Simulation summary

We ran HSE06-D3(BJ)//r²SCAN+rVV10 on the ligand transfer Cl* + Hacac → acac* + HCl, which hands acac to a top Cu atom (originally bonded to 3 Cl) on CuCl(110) (1.60 nm² cell) (remark: not checked against measurements; the whole slab distorted, so it may not be the real surface) and found that its ΔE_ads before reaction (negative if bound) is -0.95 eV, its energy of reaction from the isolated reactants to the adsorbed products, without desorption is 1.25 eV and its energy change of reaction at infinite separation of reactants and products, using the lowest-energy form of the surface found is 0.88 eV.
We ran RPBE//rev-vdW-DF2 on CHCHC(C)O adsorbed on Mo(321) (remark: the same calculation in rev-vdW-DF2 missed its lab check) and found that its formation energy referenced to gas-phase CH₄, H₂O and H₂ is 4.30 eV.
We ran r2SCAN on layered hexagonal (held flat) GaN with Er on 4.17% of the cation sites (stress-free, one quasi-random Ga46Er2N48 cell) (remark: the same calculation in HSE06 missed its lab check; 4f levels left out) and found that its calculated E_g (counting any defect levels) is 1.8 eV.
When polar Pca2₁ ZrO₂ containing Mg on 9.38% of cation sites together with compensating O-site vacancies on 4.69% of O sites (σ = 0, single SQS configuration, Zr₂₉Mg₃O₆₁) is calculated with r²SCAN+rVV10 (remark: not checked against measurements; a more distorted form of the stress-free polar phase is lower), the B_VRH is 185 GPa and the G_H is 84 GPa.
We ran RPBE on tungsten disilicide (space group I4/mmm) (C11b crystal, pulled along [001], hydrostatic confining pressure held at 4 GPa, other stresses relaxed, stress and strain exclude the hydrostatic preload) (remark: past the first instability in r2SCAN) and found that its true tensile stress σ at ε = 10% is 32.0 GPa, its true tensile stress σ at ε = 12.5% is 34.9 GPa, its true tensile stress σ at ε = 15% is 36.4 GPa, its true tensile stress σ at ε = 17.5% is 37.3 GPa, its true tensile stress σ at ε = 20% is 36.9 GPa and its true tensile stress σ at ε = 22.5% is 36.2 GPa.
When Pca2₁ HfO₂ (biaxial strain -1% in the (111) film plane, domain-wall-free polarization switching through the t-phase) is calculated with HSE06 on r²SCAN+rVV10 geometries (remark: not checked against measurements), the activation barrier for ferroelectric switching is 74.6 meV per formula unit.
We ran r²SCAN on r²SCAN+rVV10 geometries on one Ar atom in borophosphosilicate glass with three B and two P to 14 Si (modelled as Si28B6P4O75) (at one cell's lowest site, centred 3.09 Å from the nearest atom of the undisturbed glass, closest contact Ar to O 3.17 Å) (remark: not checked against measurements; the glass is a bond-switching model) and found that its solution energy (relative to the free gas, negative if bound) is -0.05 eV.
We ran rev-vdW-DF2 on the Cp-covered Mo₃Si(110) surface terminated by Si (surface cell area 2.03 nm²) (remark: not checked against measurements) and found that its average formation energy per adsorbate at a coverage of 3.9 nm⁻², relative to gas-phase CH₄ and H₂ is 5.52 eV, its average formation energy per adsorbate at a coverage of 4.4 nm⁻², relative to gas-phase CH₄ and H₂ is 5.65 eV, its average formation energy per adsorbate at a coverage of 4.9 nm⁻², relative to gas-phase CH₄ and H₂ is 5.84 eV and its average formation energy per adsorbate at a coverage of 5.9 nm⁻², relative to gas-phase CH₄ and H₂ is 6.10 eV.
We ran PBEsol ΔSCF on HSE06 geometries on a Ge atom (bonded to 1 H at 1.53 Å and 3 Ge at 2.44 to 2.50 Å; 0.7 Å into the Ge from the interface) in a stack of SiO₂/Ge(001) (remark: atoms' shifts narrowly missed their lab check; one small model of the interface) and found that its Ge 2p chemical shift from the average binding energy in the bulk-like region of the elemental Ge is -0.05 eV, its Ge 2p BE shift due to initial-state effects, relative to the average BE inside the Ge is -0.16 eV and its total minus initial-state Ge 2p core-level shift (both relative to the mean line inside the Ge) is 0.11 eV.
When the band of the symmetric N-C stretch of CH3 bonded to N (mixed with the rock of CH3 bonded to N; one mode per cell) at the reacting site after the step O-Hf(C5H5)(NMe2)2* → O-HfH(C5H5)(NMe2)* + MeN=CH2 (earlier: HfCp(NMe2)3 binds at O-H and loses NMe2 as HNMe2) on α-cristobalite SiO2(101) with 4.9 single silanols per nm² (1.6 nm² cell) is calculated with PBEsol (remark: not checked against measurements; the product may have lower forms), the surface-normal component of the infrared intensity per cell is 15 km/mol.
We ran LAK with a full core hole on r²SCAN geometries on an O atom (neighbours In at 2.06 Å (which has 4 O), In at 2.20 Å (6 O), In at 2.20 Å (6 O), In at 2.42 Å (5 O); 2.83 Å from the defect) at an O vacancy (charge 0; the missing O was bonded to 2 In and 1 Ga; nearest metals Ga at 1.8 Å, In at 2.1 Å, In at 2.6 Å, In at 3.1 Å and In at 3.2 Å) in amorphous In-Ga-Zn oxide (In:Ga:Zn = 10:1:1) (1 eV broadening, energy scale calibrated to ZnO's measured peak) (remark: such values missed their lab check; a learned potential made the glass; it may ionize in a larger cell) and found that its photon energy at which the O K-edge absorption cross section first reaches 0.25 Mb is 531.24 eV, its absorption-weighted mean photon energy ⟨E⟩ at the O K edge from 528 to 548 eV is 538.15 eV, its energy position of peak 1 of 3 in the O K-edge X-ray absorption near-edge structure is 533.5 eV, its hν at the 2nd of 3 O K-edge absorption maxima is 539.1 eV and its energy position of peak 3 of 3 in the O K-edge absorption spectrum is 541.8 eV.
When the reaction cod* + O* → cyclo[CH2CH2CHCHCH2CHCHCH]* + OH* on Rh(111) (cod: 1,5-cyclooctadiene) is calculated with harmonic transition-state theory on RPBE//rev-vdW-DF2, the common logarithm of the rate constant of the forward reaction in s⁻¹ per site, at 200 °C and unit coverages is 1.9, the common logarithm of the rate constant of the forward reaction in s⁻¹ per site, at 300 °C and unit coverages is 3.9, the common logarithm of the rate constant of the forward reaction in s⁻¹ per site, at 400 °C and unit coverages is 5.3 and the log10 of the reverse reaction rate per site in s⁻¹ at unit coverages and 300 °C is 2.0.
We ran HSE06-D3(BJ)//r²SCAN+rVV10 on the ligand transfer F* + GaCl3 → Cl* + GaFCl2, which hands Cl to a top Zr atom (originally bonded to 5 F and 3 O) on F-covered monoclinic ZrO₂(-111), 18.0 F atoms/nm² (1.33 nm² surface cell) (remark: not checked against measurements; the starting site has a lower form; the surface is metastable, as it has a lower form) and found that its ΔE_ads before reaction (negative if bound) is -1.14 eV.
We ran CCSD(T)//PBE0-D3(BJ) on the gas-phase reaction SiBr(CH3)3 → Si(CH2)(CH3)2 + HBr (remark: not checked against measurements) and found that its enthalpy change for the reaction at 298 K is 318.3 kJ/mol.
We ran ωB97M-V//PBE0-D3(BJ) on the gas-phase reaction HfCl4 + HF → HfFCl3 + HCl and found that its ΔH(298 K) of reaction is -23.8 kJ/mol, its reaction Gibbs energy, Δ_rG, at T = 298 K and p = 1 bar is -28 kJ/mol, its reaction Gibbs energy, Δ_rG, at T = 500 K and p = 1 bar is -32 kJ/mol and its reaction Gibbs energy, Δ_rG, at T = 700 K and p = 1 bar is -36 kJ/mol.
When CaPtIn (space group Pnma) (r2SCAN-relaxed structure, b < a < c) is calculated with HSE06, the ballistic-limit conductance per cross-sectional area, current crossing the (111) plane is 0.513 ×10¹⁵ S/m².